1. Cd3F2Br2Cl2 (space group Fmmm), +1% uniaxial strain along [010]: DFT-PBEsol softest optical mode frequency at q = 0 (negative if unstable) -26.38 cm-1, mean clamped-ion dielectric constant 3.145
2. ordered Hf₀.₅Ti₀.₅VSe₄ (space group Cmm2): revPBE (remark: doubtful: it includes the strain energy of another functional's geometry) enthalpy of formation -0.73 eV/atom
3. InSe, free-standing 2D crystal, biaxially strained in plane by -1.5%: DFT-PBEsol electron affinity χ 4.19 eV
4. ordered Sc₀.₈In₀.₂N (space group I4/m), +1% (001) biaxial strain: PET-OMat-S+D3(BJ) (machine-learned potential) strain energy per atom 2.899 meV per atom, average in-plane stress (tensile positive) 3.905 GPa
5. BaSnO2Te (space group P4/mmm): PW91 Fermi-level density of states 0.356 states/eV per atom
6. ordered In₀.₅Ga₀.₅N (space group Pmn2₁), uniaxial [010] strain of -1%: DFT-PBE mean atomic volume 13.7 Å³ per atom
7. PdPtGeSi (space group Pm), 2.5 GPa: DFT (r2SCAN) Fermi-level density of states 0.241 states/eV per atom
8. ordered Sn₀.₅Ge₀.₅Se (space group Cmc2₁), +2.4% (100) biaxial strain: rev-vdW-DF2 mean atomic volume 26.9 Å³ per atom
9. AlB3P4 (space group P-43m), +4.5% uniaxial strain along [111], other dimensions held: DFT-PBE electron effective mass 0.36 m_e
10. Zr6VTe2 (space group P-62m): DFT-PBE mean density of states in a window of roughly ±0.2 eV centred on E_F 0.912 states/eV per atom
11. BiSbBr6, sheet: HSE06@PBE computed band gap E_g 3.32 eV
12. ordered HgS₀.₆₂₅Se₀.₃₇₅ (space group P3m1), uniaxially strained by +1.6% along [0001], zero transverse strain: DFT-PBEsol average nearest-neighbor distance ⟨d_NN⟩ 2.582 Å, minimum distance from Hg to its nearest neighbors 2.552 Å, longest center-to-vertex distance in the Hg coordination polyhedron 2.679 Å
13. MgTe (space group P6₃mc), uniaxial [11-20] strain of +3%: PET-OMat-S (machine-learned potential) mean atomic volume 34.8 Å³ per atom
14. rutile ZnF2 (space group P42/mnm): HSE06@PBE computed smallest valence-to-conduction band gap at the same k-point 5.997 eV [experimental value: band gap 7.0 eV]
15. PtSi5C5Sn (space group P3m1): TPSS (remark: doubtful: it includes the strain energy of another functional's geometry) enthalpy of formation -0.04 eV/atom
16. AlB₂N₃ (space group Amm2), 2 GPa: HSE06@PBE computed smallest valence-to-conduction band gap at the same k-point 4.663 eV